DFT results

LAK on r2SCAN geometries predicts that an In atom (neighbours O at 2.07, 2.16, 2.20 and 2.59 Å; nearest metal Zn at 3.30 Å; 2.13 Å from the defect) with the most spin in its sphere at an O vacancy holding two H (charge +1; as H2; the missing O was bonded to 1 In, 1 Ga and 1 Zn; nearest metals In at 2.1 Å, Zn at 2.4 Å, Zn at 2.9 Å, Ga at 3.0 Å and Ga at 3.2 Å) in amorphous InGaZnO<sub>4</sub> cooled from the melt at 3 K/ps (remark: a learned potential made the glass; it may ionize in a larger cell; this form is never the stable one in HSE06) has a net s spin on the atom (in its PAW sphere) of 0.214 electrons, a net p spin on the atom (in its PAW sphere) of 0.082 electrons and a net d spin on the atom (in its PAW sphere) of 0.003 electrons.